[LDA (VWN)] cinnabar-type HgSe: conduction-band effective mass = 1.34 m0; vs experiment: HgSe (zinc blende, F-43m): electron mass 0.03 m_e
[r2SCAN] monoclinic La4PdO7 (space group C2/m) (remark: doubtful): conduction-band effective mass = 0.48 m0